Computed values

Formula & Case & Method & Remark & EB(Si 2p3/2) (adsorbate-free surface E_vac = 0, calibrated to one experimental line) [eV] & Si 2p3/2 binding energy shift relative to the substrate peak [eV] \\
\hline
Si(100)-(2×1), with one H on each dimer atom & surface Si atom (bonded to 3 Si, and to Hf of the adsorbate; 0.2 Å above the adsorbate-free surface's top heavy atom) beside the adsorbed product of the step Si-H* + Hf(NEt2)4 → Si-Hf(NEt2)3* + HNEt2, coverage 0.85 per nm² & PBEsol ΔSCF on r2SCAN+rVV10 geometries & its lab check passed, but had no case like this; the product may have lower forms & 103.73 & -0.26 \\
dried amorphous SiO2 substrate with exposed, strained silicon sites and 1.4 × 10¹⁴ free OH groups per cm² & surface Si atom (bonded to 4 O, and to O of the adsorbate; 1.5 Å below the adsorbate-free surface's top heavy atom) beside intact adsorbed EtCOOH, coverage 0.69 × 10¹⁴ cm⁻² & PBEsol ΔSCF on r2SCAN+rVV10 geometries & its lab check passed, but had no case like this; one small patch, and a learned potential made the glass; the surface is metastable, as it has a lower form; at best metastable, as a reacted form is lower & 109.33 & 0.76 \\